Calculated properties

[LAK on r²SCAN geometries] amorphous In-Zn-O with In:Zn = 1:3, O atom (bonded to 1 In and 3 Zn; 3.10 Å from the defect) at two interstitial H from a split H2 (charge 0; as one H on metal and a hydroxyl; the metals nearest to either H are Zn at 1.6 Å, Zn at 1.7 Å, Zn at 2.5 Å, Zn at 2.5 Å and In at 2.7 Å) (remark: such values missed their lab check; a learned potential made the glass; includes a lasting rearrangement of the glass): quadrupole coupling C_Q of ¹⁷O = -2.35 MHz
[detailed balance with unit sticking on r²SCAN+rVV10//rev-vdW-DF2] ZrCpCl3 adsorbed on Al-terminated D023-ZrAl3(110) (remark: the same calculation in rev-vdW-DF2 missed its lab check on binding energies): log10 of the desorption rate constant in s⁻¹ (200 °C) = 0.8, log10 of the desorption rate constant in s⁻¹ (300 °C) = 3.8, log10 of the desorption rate constant in s⁻¹ (400 °C) = 5.9
[LAK on r²SCAN geometries] amorphous In-Ga-O with In:Ga = 3:1, O atom (bonded to 3 In and 1 Ga; to 2 In and 2 Ga without the defect; 3.59 Å from the defect) at an O vacancy holding one H (charge +1; as H on metal; the missing O was bonded to 2 In and 2 Ga; nearest metals Ga at 1.9 Å, In at 2.3 Å, Ga at 2.4 Å, In at 2.5 Å and Ga at 3.4 Å) (remark: such values missed their lab check; a learned potential made the glass; the structure isn't a minimum in HSE06; includes a lasting rearrangement of the glass): quadrupole coupling C_Q of ¹⁷O = -2.95 MHz
[HSE06 on r²SCAN geometries] amorphous Ga2O3 (a-Ga2O3), Ga atom (bonded to 5 O; 3.13 Å from the defect) at an O vacancy (charge +2; the missing O was bonded to 3 Ga; nearest metals Ga at 1.9 Å, Ga at 1.9 Å, Ga at 2.0 Å, Ga at 3.1 Å and Ga at 3.2 Å) (remark: such values missed their lab check; a learned potential made the glass; the sign means little, as η is near 1): quadrupole coupling C_Q of ⁷¹Ga = -8.4 MHz
[HSE] ordered Hf0.5Zr0.5O2 [Pc], pair made of O-site F and Hf-site Ti (F_O–Ti_Hf), polar orthorhombic phase, Hf and Zr in alternate (001) planes, charge -1, spin 1, on the O site with 2 Hf and 1 Zr at a mean 2.11 Å, about C1 symmetry, nucleus: Ti with 6 O at 2.16 to 2.40 Å and 1 F at 2.19 Å, part of the defect and with the most spin (remark: not checked against measurements): quadrupole coupling eQVzz/h of ⁴⁷Ti = -24.0 MHz, field-gradient asymmetry η = 0.07
[DFT-LDA] layered hexagonal (held flat) Zn0.67Mg0.33O with uncompensated vacancies on 4.17% of the O sites, relaxed lattice parameters and positions (zero stress), one Zn32Mg16O46 SQS, no configurational averaging (remark: not checked against measurements): lattice constant a = 3.381 Å, lattice constant c = 4.306 Å
[ωB97X-D3(BJ)] gaseous CoCp(CO)(py), name: carbonyl(cyclopentadienyl)(pyridine)cobalt (remark: a ground state's spin is unsure): Hirshfeld spin population on the carbonyl ligand = -0.08, Hirshfeld spin population on the pyridine ligand = 0.06
[PBE0-D3(BJ)//ωB97X-D3(BJ)] the gas-phase abstraction Ta((CH3)3CN)(N(CH3)2)3 + CH3 → Ta((CH3)3CN)(CH3NCH2)(N(CH3)2)2 + CH4 (remark: the same calculation in ωB97M-V missed its lab check on transition metals' reaction enthalpies): reaction enthalpy at 298 K = -65.8 kJ/mol
[HSE06 on r²SCAN geometries] amorphous In-Ga-O with In:Ga = 1:2, O atom (bonded to 3 Ga; 3.59 Å from the defect) at interstitial H (charge +1; as a hydroxyl; nearest metals Ga at 2.5 Å, Ga at 2.6 Å, Ga at 2.8 Å, Ga at 2.9 Å and In at 3.1 Å) (remark: such values missed their lab check; a learned potential made the glass; includes a lasting rearrangement of the glass): quadrupole coupling C_Q of ¹⁷O = 5.50 MHz
[binary-encounter-Bethe (BEB) theory on Hartree-Fock orbitals with an ωB97M-V threshold] gaseous InH3(C2H4), name: (ethylene)trihydridoindium (remark: this method missed its lab check): peak total electron-impact ionization cross section = 10.5 Å²
[r²SCAN with semicore states] non-crystalline In–Ga–Zn oxide with [In]:[Ga]:[Zn] = 3:2:1, O atom (bonded to 2 In, 1 Ga and 1 Zn at 1.83 to 2.29 Å), defect-free, melt-quenched sample 5 (remark: such values missed their lab check; a learned potential made the glass): quadrupole coupling C_Q of ¹⁷O = -3.88 MHz
[HSE] interstitial F in amorphous InGaZnO4 (cooling rate of 270 × 10¹² K/s) (remark: a learned potential made the glass; not checked against measurements; a lower hop is often missed; one hop doesn't show how mobile it is): standard deviation over sites of the lowest single-hop barrier (charge -1, F moves to another place) = 0.54 eV